crystal & system & functional & remark & elastic tensor component C$_{11}$ [GPa] & elastic tensor component C$_{22}$ [GPa] & elastic tensor component C$_{33}$ [GPa] & elastic tensor component C$_{23}$ [GPa] & elastic tensor component C$_{13}$ [GPa] & elastic tensor component C$_{12}$ [GPa] \\
\hline
vacancy-compensated HfO$_{2}$:Y (space group Pca21, 6.25 at.% Y on a cation basis, 1.56% of O sites empty, dopants filling neighboring cation planes ⊥ c in turn) & at zero stress, Hf$_{30}$Y$_{2}$O$_{63}$ supercell without domain walls, tensor axes: 1 long axis, 3 along P (P = 0 in fluorite) & DFT (LDA) & not checked against measurements & 413 & 401 & 388 & 137 & 133 & 170 \\